Simulation summary

We ran PBE+D3(BJ) on Na2BrCl (space group P4/mmm) (remark: doubtful: it includes the strain energy of another functional's geometry) and found that its E_mix (ref. NaCl and NaBr, both Fm3̄m) is 12.32 meV atom⁻¹.

We ran DFT-PBE on ordered NaBr₀.₂₅Cl₀.₇₅ (space group Pm3̄m) (remark: doubtful: it includes the strain energy of another functional's geometry) and found that its E_mix (ref. NaCl and NaBr, both Fm3̄m) is 9.056 meV atom⁻¹.